Calculated properties

At the PBE level, the (0001) surface of hexagonal La2O3 (space group P-3m1) (12.4 Å film) shows a γ_surf of 0.63 J m⁻².
According to PBE, As substituting for S (AsS) (next to 2 Mo and 1 Re) in orthorhombic MoReS2Te2 (space group Imm2) (1 in 8) (remark: doubtful: it includes the strain energy of another functional's geometry) has an energy of substitution of 1.32 eV.
According to HSE06@PBE, a two-dimensional crystal of claudetite (As2O3) (space group P2_1/c) (1 layer) has a calculated band gap of 5.48 eV. Experiment gives bulk As2O3 (monoclinic, P21/c) a band gap of 4.0 eV.
At the PET-OMat-S (machine-learned potential) level, the (100) facet of polar orthorhombic O2Zr (7.9 Å film) shows a γ_surf of 1.07 J m⁻². In the lab, O2Zr (monoclinic, P21/c) shows a mean surface energy of 1.9 J/m² (surface enthalpy, derived from experimental data).
According to rVV10, the neutral Cr vacancy (VCr) (7-fold site) in rhombohedral AuCr2FeTe6 (space group R3) (30-atom cell) has a mean radial displacement of the defect's first coordination shell (positive outward) of -0.111 Å and a largest displacement magnitude among host-lattice atoms of 1.132 Å.
According to PBE, Ge substituting for Al (GeAl) in tetragonal ordered In0.5Al0.5P (space group P-4m2) (1 in 8) (remark: doubtful) has an energy of substitution of 2.02 eV.
According to r²SCAN+D3(BJ), trigonal CGeSi2 (space group P3m1) has a density of electronic states g(E) within roughly 0.4 eV on either side of the Fermi level of 0.159 states/eV per atom.
At the PET-OMat-S (machine-learned potential) level, cubic BiCo4Sb3Zr4 (space group P-43m) shows a Hill shear modulus of 77.80 GPa, a Young's modulus E in the Hill approximation of 191.0 GPa, an ω_max(Γ) of the simulation cell of 246.2 cm⁻¹, an alloy formation enthalpy from the F-43m parent compounds ZrCoBi and ZrCoSb of 3.977 meV/atom, a ν (Hill average) of 0.227 and an aggregate compressional wave velocity V_P of 5.100 km s⁻¹.
At the PBEsol level, the neutral Sn vacancy (VSn) (site 1 of 2) in orthorhombic Ge2HfO16SiSn4 (space group Fmmm) (24-atom cell) shows a calculated largest E_g near the Fermi energy of 1.527 eV and a calculated energy gap between occupied and unoccupied states of 0.000 eV.
At the r2SCAN level, hexagonal Al3Th (space group P6_3/mmc) shows an enthalpy of formation of -0.44 eV/atom. Measurements on it find a formation enthalpy of -26.7 kcal/mol (298 K).
According to PBE, the (0001) surface of Lu (space group P63/mmc) (16.4 Å film) has a density of electronic states g(E) within roughly 0.2 eV on either side of the Fermi level of 2.187 states/eV per atom.
At the r2SCAN level, trigonal ordered InAs0.5Sb0.5 (space group P3m1) shows a volume per atom of 31.8 A^3/atom.
At the PBEsol level, the (11-20) facet of hexagonal C2SiTi (space group P6_3mc) (8.1 Å film) shows a valence band maximum below the vacuum level of 4.27 eV.
At the PBE level, a thin film exposing the (100) face of GeRh (about 9 Å thick, with Si for the outermost Ge) shows a density of electronic states g(E) within roughly 0.2 eV on either side of the Fermi level of 0.603 states/eV per atom.
At the PBEsol level, CInZr2 MAX phase shows an enthalpy of formation of -0.79 eV/atom.
At the PBE+D3(BJ) level, a neutral Te vacancy (6-fold site) in Sb2Te3 (space group R-3m) (35-atom cell) shows a mean radial displacement of the defect's first coordination shell (positive outward) of -0.142 Å and a largest displacement magnitude among host-lattice atoms of 0.168 Å.